First-principles data

A Pb substitutional on In in ZnInGaO4 in R3m (ordered approximant, net defect charge +1 e) was studied in PBEsol, where its radial distance R of the 6 nearest O atoms from Pb equals 2.20 Å and its radial force constant k_r between Pb and each of its 6 nearest O neighbours equals 5.5 eV/Å².